Calculated properties

Al1 Co3 Ti2 (P4/mmm) was studied in PBEsol, where its density of states within about 0.2 eV of the Fermi energy equals 0.777 states/eV per atom, its DOS spin polarization near E$_F$ equals 26.87 %, its Hill-averaged shear modulus G$_H$ equals 77.31 GPa, its modulus of elasticity (Hill average) equals 202.9 GPa, its C$_{11}$ equals 252.8 GPa and its C$_{12}$ equals 143.8 GPa.
Within r2SCAN, Lu2Pt5Si2 (P4/mmm) is found to have a softest optical mode frequency at q = 0 (negative if unstable) of 70.64 1/cm.
Within EAM (force field), Fe2 Ni3 Pt3 (Cm) is found to have a softest optical mode frequency at q = 0 (negative if unstable) of 59.23 1/cm.
orthorhombic nickel monogermanide (Pnma) (+2.25% [010]/[100] shear strain) was studied in PBEsol, where its calculated energy band gap equals 0.0 eV.
indium monobismuthide (P4/nmm) (under biaxial strain of -3.6% in the (100) plane) was studied in r2SCAN (remark: doubtful), where its average electron speed at the Fermi level equals 6.173 10⁵ m/s and its strain energy E$_s$ equals 10.68 meV/atom.
Within r2SCAN, Rb2Hg3Pb2S8 (P-1) is found to have an atomic volume of 30 Å³ per atom.
Cl6 Ni1 Zn1 (R$\bar{3}$) (lattice fixed to that of NiCuCl$_6$) was studied in r2SCAN, where its calculated energy band gap equals 0.5 eV.
Ir2 Ni1 Pt1 (P4/mmm) was studied in r2SCAN, where its density of states within about 0.2 eV of the Fermi energy equals 1.151 states/eV per atom, its average electron speed at the Fermi level equals 3.937 10⁵ m/s and its energy difference ΔE with respect to the I$\bar{4}$m2 phase equals 72.44 meV/atom.
Within PBEsol, scheelite-type zirconium(IV) silicate (at 8 GPa) is found to have a threshold energy for strong absorption (10 per micrometer) of 4.564 eV, a reflectivity at 589 nm of 14.12 %, a n at 589 nm of 2.204, an imaginary refractive index (589 nm) of 0.000, a n at 193 nm of 2.699 and an imaginary refractive index (193 nm) of 0.614. When ZrSiO4 (phase not stated) at ambient pressure is measured, the refractive index is 1.94 (average index).
B1 Cs1 F2 H2 (P1) was studied in PBEsol, where its isotropic aggregate V$_S$ equals 1.397 km/s and its Θ$_D$ (elastic) equals 180.5 K.
C1 Pb3 (Cmme) was studied in HISS, where its density of states within about 0.2 eV of the Fermi energy equals 0.312 states/eV per atom.
Hg4 Mg3 Se2 Te5 (R3m) (at 2 GPa) was studied in r2SCAN, where its atomic volume equals 31 Å³ per atom.
Within MS2, YBi (Pm-3m) is found to have an atomic volume of 29 Å³ per atom.
Bi4 Pt4 Ti3 (I$\bar{4}$2m) (under biaxial strain of +2% in the (100) plane) was studied in evGW0@r2SCAN, where its calculated energy band gap equals 0.5 eV.
Cl6 Ra1 Sn1 (R$\bar{3}$) was studied in HSE06, where its a-axis lattice constant equals 9.619 Å, its unit-cell parameter c equals 8.469 Å, its calculated density equals 4.092 g/cm³ and its mean nearest-neighbour (NN) spacing equals 2.558 Å.
TiMoS2Te2 (P-6m2) was studied in LDA, where its calculated energy band gap equals 0.0 eV.
Within optB88-vdW, Au1 Sb3 Sn2 (Cm) (Imm2-type ordering) is found to have a density of states within about 0.4 eV of the Fermi energy of 0.203 states/eV per atom.
Within PBEsol, Fe1 Mn4 Ni4 Pt1 (P4/m) is found to have a v$_L$ (polycrystal) of 5.166 km/s, an isotropic aggregate V$_S$ of 2.534 km/s and a Θ$_D$ (elastic) of 368.3 K.
Be3 Cd1 Se3 Te3 Zn2 (Cm) was studied in PET-MAD-S 1.6 (machine-learned potential), where its atomic volume equals 24 Å³ per atom.
Within rMS-RPBEl, Al2 Cu3 Ni1 (Pmmm) (remark: doubtful: it includes the strain energy of another functional's geometry) is found to have a formation energy of -0.3 eV atom⁻¹.
Within PBEsol, C2 Cr1 Hf4 Te1 (P$\bar{6}$m2) (lattice fixed to that of Hf$_4$AlC$_2$Te) is found to have a density of states within about 0.2 eV of the Fermi energy of 0.398 states/eV per atom, a DOS spin polarization near E$_F$ of 20.05 % and a maximum atom-resolved spin moment of 2.583 μ_B.
Al1 Mo4 Ti5 (P4/mmm) was studied in HSE12, where its calculated energy band gap equals 0.0 eV.
Within MACE-MPA-0 (machine-learned potential), Bi7 Ga5 In2 (R3m) is found to have a softest optical mode frequency at q = 0 (negative if unstable) of 13.78 1/cm.
A nanosheet of Ge1 Se1 Te1 (both in-plane lattice constants changed by -1%) was studied in vdW-DF-cx, where its density of states within about 0.2 eV of the Fermi energy equals 0.708 states/eV per atom, its strain energy E$_s$ equals 1.954 meV/atom and its average in-plane stress (tensile positive) equals -0.663 N/m.